At the DFT (r2SCAN) level, CuPt-ordered Ga2PAs [R3m] (at 2 GPa) (remark: doubtful) shows an electron effective mass of 0.16 electron masses.
At the hybrid DFT (HSE06) level, Cd₃Zn₂Te₄Se [Cm] (P = 3 GPa) shows an electron effective mass of 0.11 electron masses.
At the DFT (r2SCAN) level, Pb₄MgS₅ [I4] shows an electron effective mass of 0.26 electron masses.
According to DFT (r2SCAN), Mg₂LuSbO₆ [R3] has an electron effective mass of 0.42 electron masses.
At the DFT (r2SCAN) level, Ba₂Ni₃O₈ [C2/m] shows an electron effective mass of 2.02 electron masses.
At the r²SCAN+D3(BJ) level, TaNbI₆Br₂ [C2] (+0.75% uniaxial deformation along [010]) shows an electron effective mass of 1.65 electron masses.
According to r²SCAN+D3(BJ), C₄H₆N₄O₃Se₂ [P1̄] ((100) biaxial strain, ε = -1.6%) has an electron effective mass of 3.38 electron masses.
According to r²SCAN+D3(BJ), PbBeZn₂Te₄ [P3m1] has an electron effective mass of 0.76 electron masses.